DFT results

Formula	Symmetry	Theory	Result
IrNi₂Sr	Pmmn, No. 59	r2SCAN	electric field gradient V_zz at Sr -10.6 ×10²¹ V/m²; electric field gradient asymmetry η at the strontium nucleus 0.10; magnitude of e²qQ/h at the Sr site 78.5 MHz; highest zero-field quadrupole resonance frequency of the Sr nuclei 13.1 MHz; electric field gradient V_zz at Ni -5.24 ×10²¹ V/m²; electric field gradient asymmetry η at the nickel nucleus 0.57
Sc5RuAl4	P4/mmm	r2SCAN	electric field gradient V_zz at Ru 0.42 ×10²¹ V/m²; electric field gradient asymmetry η at the ruthenium nucleus 0.00; magnitude of e²qQ/h at the Ru site 4.73 MHz; highest zero-field quadrupole resonance frequency of the Ru nuclei 1.42 MHz